Simulation summary

When the initial uptake of bis(cyclopentadienyl)dimethylhafnium with no inhibitor on Cu(111) (clean) vs. a-Ta2O5 (4.7 OH nm⁻²) (p_precursor = 10 Pa) is calculated with transition-state theory on r2SCAN+rVV10 (no better than guessing on published processes) (remark: this method missed its lab check on sticking probabilities; first steps on ideal surfaces, not a film's selectivity; one patch of a glass that a learned potential made; the limits are for a further step that takes 1 s or no time; the slab has a lower form; this approach missed its lab check on selectivity; uptake on Cu(111) may be too high; uptake on Ta2O5 may be too high), the lower bound on the orders of magnitude by which uptake is faster on Cu(111) than on Ta2O5 at 150 °C is -7.4, the lower bound on the orders of magnitude by which uptake is faster on Cu(111) than on Ta2O5 at 250 °C is -8.4, the lower bound on the orders of magnitude by which uptake is faster on Cu(111) than on Ta2O5 at 350 °C is -7.9, the log10(uptake rate on Cu(111) / uptake rate on Ta2O5) at 150 °C, upper limit is -2.7, the log10(uptake rate on Cu(111) / uptake rate on Ta2O5) at 250 °C, upper limit is -3.3 and the log10(uptake rate on Cu(111) / uptake rate on Ta2O5) at 350 °C, upper limit is -3.6.